C16H6O10Ti2 [I4122]
functional: r2SCAN+rVV10
average partial charge on titanium by Bader partitioning: 2.38 e
average partial charge on hydrogen by Bader partitioning: 0.10 e
average partial charge on carbon by Bader partitioning: 0.42 e
average partial charge on oxygen by Bader partitioning: -1.21 e

MoSI [F-43m]
functional: DFT-r2SCAN
average partial charge on molybdenum by Bader partitioning: 1.11 e
average partial charge on sulfur by Bader partitioning: -0.72 e
average partial charge on iodine by Bader partitioning: -0.39 e

La2Ga3Ge2 [C2/m]
functional: DFT-r2SCAN
average partial charge on lanthanum by Bader partitioning: 1.45 e
average partial charge on gallium by Bader partitioning: -0.33 e
average partial charge on germanium by Bader partitioning: -0.95 e

ordered In1.75Ga0.25Sn [C2/m]
functional: DFT-r2SCAN
average partial charge on indium by Bader partitioning: 0.12 e
average partial charge on gallium by Bader partitioning: -0.17 e
average partial charge on tin by Bader partitioning: -0.16 e

Mg14AlSn [Amm2]
functional: DFT-r2SCAN
average partial charge on aluminum by Bader partitioning: -2.89 e
average partial charge on tin by Bader partitioning: -2.65 e

SnTe [Pnma]
functional: r2SCAN+rVV10
average partial charge on tin by Bader partitioning: 0.65 e
average partial charge on tellurium by Bader partitioning: -0.65 e

BaPtCuGa5 [Imm2]
functional: DFT-r2SCAN
average partial charge on barium by Bader partitioning: 1.24 e
average partial charge on platinum by Bader partitioning: -1.40 e
average partial charge on copper by Bader partitioning: -0.49 e
average partial charge on gallium by Bader partitioning: 0.13 e

ScTaS4 [C2/m]
functional: r2SCAN+rVV10
average partial charge on scandium by Bader partitioning: 1.84 e
average partial charge on tantalum by Bader partitioning: 2.23 e
average partial charge on sulfur by Bader partitioning: -1.02 e